DFT results

Formula  Case  Functional  Remark  Energy of the crystal that it was cut from relative to the bulk monoclinic (P21/c) phase [meV per cation]
freestanding Hf0.5Zr0.5O2 membrane with (101) faces and 16 cation layers, derived from the polar oIII polymorph (Pca2_1)  polar c axis, layer-by-layer Hf/Zr ordering, no adsorbates  r2SCAN+rVV10  not checked against measurements  38.7